We ran LDA on a neutral P vacancy in Al2PSb in P-4m2 (32-atom cell, from the pure elements) (remark: doubtful: it includes the strain energy of another functional's geometry) and found that its formation energy is 3.72 eV.

When a neutral Li vacancy in Li3BaGaTe4 in P-43m (36-atom cell, from the pure elements) is calculated with PBEsol, the formation energy is 1.16 eV.

When neutral S on the Ni site in NiPS3 in C2/m (30-atom supercell, elemental reference states) is calculated with PET-OMat-S (machine-learned potential) (remark: doubtful: it includes the strain energy of another functional's geometry), the formation energy is 2.85 eV.

When a neutral Cd vacancy in AgCd in Pm-3m (32-atom cell, Ag-rich) is calculated with r2SCAN+D3(BJ) (remark: doubtful: it includes the strain energy of another functional's geometry), the formation energy is 1.16 eV.

When a neutral N vacancy (next to 3 Al and 3 Y) in YScAlN3 in P3m1 (24-atom cell, from the pure elements) is calculated with PBE, the formation energy is 3.07 eV.

When neutral P on the B site in wurtzite BP (36-atom cell, P-rich growth conditions) is calculated with PBE+D4 (remark: doubtful: it includes the strain energy of another functional's geometry), the formation energy is 2.58 eV.

We ran PBE on a neutral P vacancy defect in B3N2P in P3m1 (24-atom supercell, elemental reference states) (remark: doubtful: it includes the strain energy of another functional's geometry) and found that its formation energy is 2.26 eV.

When a neutral Hf vacancy defect (next to 6 N) in CHf2N2Ti in P3m1 (24-atom supercell, elemental reference states) is calculated with PET-MAD-S 1.6 (machine-learned potential), the formation energy is 3.16 eV.

We ran PBE on neutral H in an interstitial position in C2GeSi in P3m1 (36-atom supercell, elemental reference states) (remark: doubtful: it includes the strain energy of another functional's geometry) and found that its formation energy is 3.35 eV.

We ran PBE on a neutral P vacancy defect (site 3 of 3) in a sheet of GeP (36-atom cell, Ge-rich growth conditions) (remark: doubtful) and found that its formation energy is 1.66 eV.

When a neutral W vacancy in β-WB in Cmcm (28-atom cell, W-rich) is calculated with r2SCAN (remark: doubtful: it includes the strain energy of another functional's geometry), the formation energy is 1.11 eV.

When a neutral Ru-on-Li antisite in LiRuZn2 in Fm-3m (32-atom cell, from the pure elements) is calculated with PBE, the formation energy is 0.93 eV.